The recoil ejection of SiHCl from the surface of hydrogen-terminated silicon (100)-(2×1) with singly capped dimer atoms, modified by adding 2.5 × 10¹⁴ cm⁻² of HCl (whole SiHCl group kicked along the outward surface normal, 2 Si–Si bonds to the surface, group's Si atom 3.12 Å below the topmost atom, 1.18 nm² cell, 0 K) was studied in r2SCAN+rVV10 on r2SCAN geometries (remark: the same calculation in r2SCAN missed its lab check on differences between elements' cohesive energies), where its neutral SiHCl removal energy at frozen geometry equals 4.89 eV.

crystalline InGaZnO4 (R3m) at a substitutional As doping level of 1.4×10²¹/cm³ (In-site fraction 11.1%) (crystalline, separate Ga and Zn layers, periodic dopants (q = 0, site sym. m), undoped r2SCAN cell, w/o SOC) was studied in TASK on r2SCAN geometries (remark: not checked against measurements; another form is close in energy, and other methods may prefer it), where its mean position of the As p level within the conduction band, referenced to Ev equals 5.67 eV, its bottom of the As p level in the conduction band (above the valence band edge) equals 5.42 eV, its upper edge of the As p states within the conduction band, referred to the VBM equals 5.94 eV, its occupancy of the As-derived p level in the CB equals 0.0 % and its share on As of the As p level in the conduction band equals 36 %.

Within DD-RSH-CAM, the Si interstitial (Si_i) in GaAlSb2 [P-4m2] (ordered alloy) (remark: a lower state may be missing; spin-orbit coupling matters here, and is left out; a charge may not be stable; this method missed its lab check) is found to have a (0/1-) defect level above the top of the valence band of 1.03 eV, a (0/1-) defect level below the bottom of the conduction band of 0.13 eV, a (1-/2-) defect level above the top of the valence band of 1.12 eV and a (1-/2-) defect level below the bottom of the conduction band of 0.04 eV.

Within r2SCAN+rVV10, a surface N atom (bonded to 4 Si; 1.9 Å below the adsorbate-free surface's top heavy atom; one of 3 alike) beside intact adsorbed HNMe2 on bare β-Si3N4(10-10) (coverage 0.76 per nm²) (remark: a bond of the surface opens) is found to have a shortest N–Si bond length of 1.84 Å and a max. N-Si bond distance of 2.08 Å.

Within ωB97X-D3(BJ), gaseous VH(OEt)3 (name: triethoxohydridovanadium) is found to have a zero-point energy correction of 5.976 eV.

atomic N coadsorbed with Cp on Rh(111) (Cp preadsorbed at 1.9 per nm²) (surface cell area 1.57 nm²) was studied in r2SCAN+rVV10//rev-vdW-DF2 (remark: the same calculation in rev-vdW-DF2 missed its lab check on clean surfaces; the slab's lower magnetic state isn't used), where its formation energy ΔEf with respect to gaseous NH3 and H2 equals 0.39 eV.

Within HSE06, Ag on Zr's site in monoclinic ZrO2 [P21/c] (charge +2, spin 1/2, about C1 symmetry, nucleus: O with 1 Ag at 2.02 Å and 2 Zr at 2.18 to 2.26 Å, 2.63 Å from the atom with the most spin) (remark: a lower, rearranged state exists) is found to have a smallest-magnitude principal value of the ¹⁷O hyperfine tensor of -0.70 MHz, a principal component of A(¹⁷O) with the second-largest magnitude of 1.44 MHz, a ¹⁷O A-tensor eigenvalue of largest magnitude of -23.9 MHz and a core-polarization contribution to the ¹⁷O isotropic hyperfine coupling constant of 7.04 MHz.

Within HSE06 on r2SCAN+rVV10 geometries, t-phase ZrO2 (P42/nmc) with 12.5% Ga (cation-site basis) and 3.12% compensating O vacancies (O-site basis) (in-plane lattice fixed to the polar phase's (001) plane at 0% biaxial strain, most stable orientation of this phase, one Zr28Ga4O62 special quasirandom structure) (remark: the same calculation in r2SCAN+rVV10 missed its lab check; the polar phase is strongly distorted; the tetragonal cell is distorted, and is tetragonal only on average) is found to have an energy referenced to the polar Pca21 film of -15.4 meV per formula unit.

Within optB88-vdW on rev-vdW-DF2 geometries, an ordered monolayer of the phosphonic acid C6H6F9O3P (R-PO(OH)2 → RPO3H* + H*, R = 1H,1H,2H,2H-perfluorohexyl, H* on a surface anion) on bare anatase TiO2(101) slab (coverage 2.07 molecules nm⁻², 2 per surface cell) (remark: this kind of calculation missed its lab check; such changes were mostly too negative) is found to have a vacuum level shift ΔE_vac on coating, excluding band bending of -0.15 eV.

the SiH3CH3 adsorbate on the Si termination of Mo3Si(110) with an existing CH3 adlayer (7.4 CH3 nm⁻²) (surface cell area 1.35 nm²) was studied in rev-vdW-DF2 (remark: the layer rearranges into a higher form than its reference, and a lower one may exist; the layer has a lower arrangement that the search missed), where its r_max(Si–H), adsorbate-internal bonds equals 1.77 Å.

The ligand transfer F* + Ga(CH3)3 → CH3* + GaF(CH3)2, which hands CH3 to a top Zr atom (originally bonded to 6 F) on (100) surface of β-ZrF4 (1.54 nm² surface cell) was studied in rev-vdW-DF2//r2SCAN+rVV10 (remark: r2SCAN+rVV10 missed its lab check on barriers; a higher saddle may lie on the way; a lower path may exist; a more strongly bound state lies off this path), where its overall energy barrier, desorption included (largest energy rise from any state to any later state) equals 1.69 eV.

Within r2SCAN, an O atom (neighbours Ga at 1.81 Å (which has 5 O), Ga at 1.83 Å (3 O), In at 2.17 Å (5 O); 3.46 Å from the defect) at an O vacancy holding one H (charge -1; as H on metal; the missing O was bonded to 3 Ga; nearest metals Ga at 1.7 Å, Ga at 2.0 Å, Ga at 2.2 Å, Ga at 3.0 Å and Zn at 3.3 Å) in amorphous InGaZnO4 generated with a cooling rate of 3 K/ps (remark: not checked against measurements; a learned potential made the glass; metals trap two of the electrons, and in HSE06 such forms are almost never as stable as charge +1; without the cell's charged background, about 0.2 eV higher per unit of positive charge; with the core hole its sign may differ) is found to have an initial-state O 1s core-level shift (CLS) from the mean O binding energy in the defect-free film of -0.31 eV and an initial-state oxygen 1s core-electron binding energy minus that of the same atom without the defect of -0.52 eV.

An H atom (neighbours In at 1.83 Å (which has 5 O), In at 2.10 Å (5 O); nearest O at 2.49 and 2.59 Å) at an O vacancy holding two H (charge 0; as two H on metals; the missing O was bonded to 1 In and 2 Ga; nearest metals Ga at 1.8 Å, In at 2.2 Å, Ga at 2.4 Å, Ga at 3.4 Å and Ga at 3.8 Å) in In-Ga-Zn oxide (amorphous, 2:3:1 metal atomic ratio) was studied in HSE06 on r2SCAN geometries (remark: such values missed their lab check, which had only other elements; a learned potential made the glass), where its C_Q (e²qQ/h) of ²H equals 0.038 MHz and its ηQ equals 0.67.

A freestanding (001) thin film (t = 1.34 nm) of Cu3Al [Pmmn] ([100] transport at 300 K, Al/Cu termination on both sides with the cut 0.77 Å above the next Cu layer, 12 atomic layers, axes chosen so that a is shorter than b) was studied in RPBE on rescaled r2SCAN geometries (remark: not checked against measurements), where its Sharvin conductance per unit width equals 14.7 G₀/nm, its ballistic conductance per unit area equals 0.828 ×10¹⁵ S/m², its ballistic conductance per unit area relative to bulk equals 0.817 and its CRTA conductivity divided by the bulk value at identical τ equals 0.781.

An ordered monolayer of the amine C8H19N (R-NH2 → RNH2*, R = octyl) on pristine Cu(110) was studied in optB88-vdW on rev-vdW-DF2 geometries (remark: not checked against measurements; a thicker slab binds a little more weakly; a small difference, which magnifies errors), where its ΔE per added molecule (3.72 → 4.46 molecules/nm², ΔE < 0 favorable) equals -1.2 eV and its ΔE per added molecule (4.46 → 5.58 molecules/nm², ΔE < 0 favorable) equals -1.4 eV.

Within RPBE//r2SCAN+rVV10, the ligand transfer O* + COCl2 → O-COCl* + Cl*, which hands Cl to a top Al atom (originally bonded to 3 O) on pristine amorphous Al2O3 surface (1.11 nm² surface cell) (remark: not checked against measurements; one patch of a glass that a learned potential made) is found to have an E_ads before reaction (negative = bound) of -0.49 eV and a reaction energy from the separated reactants to the product, at the best site found of -2.02 eV.

CH3CH2I* → C2H5* + I* on Ir(111) precovered with 2.9 PF3/nm² (surface cell area 1.03 nm²) was studied in rev-vdW-DF2 (remark: this method missed its lab check on clean surfaces' barriers; any barrier to entering the layer is left out), where its ETS relative to the gas-phase reactant equals -0.59 eV.

Within HSE06 at r2SCAN's lattice, a H–H defect pair (H_i–H_i) in InP (indium phosphide) (charge 0, D2d symmetry, local vibrational mode: the highest of 3, mainly a stretch of H-H) is found to have a harmonic vibrational frequency (64-site supercell, single k-point) of 4167 1/cm.

Within RPBE ΔSCF on r2SCAN+rVV10 geometries, a C atom (bonded to 2 H, C and S) of intact adsorbed EtSH on pristine Ta(110) (adsorbate coverage of 0.81 per nm²) (remark: not checked against measurements; at best metastable, as a reacted form is lower) is found to have a core-level C 1s binding-energy shift (relative to C bonded to 2 H, C and S in gaseous EtSH, after adding the adsorbate-free surface's work function) of -1.91 eV.

the reaction 4 IrF6(g) + 10 SiH4(g) → Ir4Si5(s) + 5 SiF4(g) + 18 H2(g) + 4 HF(g) was studied in rev-vdW-DF2 (remark: this method missed its lab check, putting depositions too far uphill), where its ΔEel for the reaction equals -56.52 eV, its ΔG_rxn (200 °C, each gas at 1 bar) equals -63.43 eV, its ΔG_rxn (300 °C, each gas at 1 bar) equals -64.81 eV and its ΔG_rxn (400 °C, each gas at 1 bar) equals -66.24 eV.

An O atom (neighbours Ga at 1.95 Å (which has 5 O), In at 2.08 Å (5 O), In at 2.09 Å (6 O), Ga at 2.27 Å (5 O)) in a-InGaO (In:Ga = 1:5) (defect-free, melt-quenched sample 1, broadened by 1 eV, energy scale aligned to the experimental peak of ZnO) was studied in r2SCAN with a full core hole (remark: such values missed their lab check; a learned potential made the glass), where its oxygen K-edge XAS onset (0.25 Mb cross-section threshold) equals 532.01 eV, its O K-edge XAS centroid (528–548 eV) equals 538.75 eV, its E_peak (O K-edge XAS, peak 1 of 3) equals 534.0 eV, its O K-edge XAS peak position (peak 2 of 3) equals 538.6 eV and its E_peak (O K-edge absorption, peak 3 of 3) equals 542.4 eV.

The reaction Si-O + HBr → Si-Br + H-O of one molecule with one Si-O bond in hydrogen-free silicon oxycarbide glass with 9 atomic percent carbon (simulated as Si42C10O64) (in the pre-reaction complex at one 1.65 Å bond selected for its low-energy transition state, attacked Si coordinated to 3 O and 1 C, leaving O to 2 Si at 92° to that bond) was studied in r2SCAN+rVV10 (remark: the glass is a bond-switching model), where its separation between the Si under attack and the departing O equals 1.67 Å, its separation between the Si under attack and the incoming molecule's Br equals 4.28 Å, its distance between the attacking molecule's bromine and the transferring hydrogen equals 1.47 Å and its leaving O–transferred H separation equals 1.63 Å.

the reaction Ni(CH3NC(CH3)NCH2)(Me-amd)* → Ni(Me-amd)* + CH3NC(CH3)NCH2* on Al-terminated Ni2Al3(10-11) (Me-amd: N,N'-dimethylacetamidinate) was studied in harmonic transition-state theory on rev-vdW-DF2 (remark: this method missed its lab check on barriers), where its 200 °C forward rate constant, log10(k/s⁻¹) equals 4.7, its 300 °C forward rate constant, log10(k/s⁻¹) equals 6.3, its 400 °C forward rate constant, log10(k/s⁻¹) equals 7.5 and its log10 kb (s⁻¹ per site, unit coverages) at 300 °C equals -0.1.

An O atom (bonded to 4 Zn; 2.62 Å from the defect) at interstitial H (charge +1; as a hydroxyl; nearest metals Zn at 2.4 Å, Zn at 2.4 Å, Zn at 2.5 Å, Zn at 2.6 Å and Zn at 2.8 Å) in a-GaZnO (Ga:Zn = 1:5) was studied in LAK on r2SCAN geometries (remark: such values missed their lab check; a learned potential made the glass; includes a lasting rearrangement of the glass), where its ¹⁷O C_Q equals 2.10 MHz.

Within ωB97X-D3(BJ), the gas-phase ligand exchange SiHCl(CH3)2 + BH3 → SiH2ClCH3 + BH2CH3 is found to have a d(Si-C) for the reacting bond of reactant 1 of 1.86 Å, a Mayer bond order of the reacting Si-C bond in the first reactant of 1.13, a Si partial charge in the first reactant (Hirshfeld scheme) of 0.37 e, a length of the boron–hydrogen bond that reacts in the second reactant of 1.20 Å, a BO_Mayer(B–H) of the reacting bond in reactant 2 of 0.98 and a Hirshfeld charge on B in the second reactant of 0.18 e.

the gas-phase reaction Si(OCH3)3(CH2CH2CH3) + Si(OH)(OSiH3)3 → Si(OH)(OCH3)2(CH2CH2CH3) + Si(OCH3)(OSiH3)3 (second reactant: a molecular model of a lone silanol; surface modeled: silica) was studied in PW6B95-D3(BJ) on a saddle from the learned potential OrbMol-v2 (remark: not checked against measurements; DFT didn't confirm this saddle), where its relative electronic energy of the singlet TS for step 2 of 2 (separated reactants taken as zero) equals 17.6 kJ mol⁻¹.

W on Al's site in RhAl [Pm-3m] was studied in r2SCAN, where its Bader charge on W equals 0.98 e, its μ(W) equals 0 Bohr magnetons, its Ω_rel equals 6.7 Å^3, its closest W-Rh contact equals 2.59 Å and its closest W-Al contact equals 3.00 Å.

The (11-20) surface of SiO2 [P3121] (α-quartz structure, 17.2 Å slab, relaxed in the 1×1 cell, a corrugated cut whose sides interlock by 1.41 Å, with O outermost on both sides, on one of the slab's two faces, for the O atom 0.79 Å below the outermost atom) was studied in r2SCAN (remark: may depend on the slab's thickness; the slab may have begun to change phase, so it may depend on the thickness; the clean faces are a reconstruction, which may need heat to form), where its out-of-plane displacement Δz from the bulk site (positive outward) equals -0.15 Å, its in-plane displacement from the bulk position equals 0.89 Å, its QTAIM atomic charge equals -1.62 e and its closest O-Si contact equals 1.64 Å.

Mn hopping between interstitial positions in RhSi (rhodium silicide) [Pnma] (b is the shortest and c the longest lattice vector) was studied in r2SCAN, where its QB(Mn, TS) from Bader charge analysis equals 0.77 e, its transition-state manganese magnetic moment equals 3.78 Bohr magnetons, its relaxation volume ΔV_rel at the transition state equals 18.2 Å^3, its d_min(Mn-Si) at the TS equals 2.36 Å and its d_min(Mn-Rh) at the TS equals 2.41 Å.

Within TASK, near-interfacial V_O (N added) in Si4O5N2/Si(001) (0.3 Å deep in a-Si4O5N2, measured from interface 1) (remark: one site in one model; shallow levels aren't counted) is found to have a q for all EF within the Si band gap of -1 e.

Within HSE06+D3(BJ)//r2SCAN+rVV10, the Pt_6 cluster on the clean wurtzite ZnO(10-10) surface (lowest-energy isomer identified, without surface reaction) (remark: the same calculation in r2SCAN+rVV10 missed its lab check; the intact adatom is only metastable; rests on an intact structure that is metastable against reacting with the surface; the program warned about an electronic state) is found to have an energy released per atom when isolated adatoms aggregate into the cluster (positive if exothermic) of 1.35 eV.

Within r2SCAN ΔSCF on r2SCAN+rVV10 geometries, an O atom (in C5H7CuO2; bonded to C and Cu) of the adsorbed product of the step Cu(acac)2 → Cu(acac)* + acac* on pristine Al(111) (adsorbate coverage of 0.91 per nm²) (remark: its lab check passed, but had no case like this; the product may have lower forms) is found to have an EB(O 1s) (EF = 0, calibrated to one experimental line) of 531.59 eV.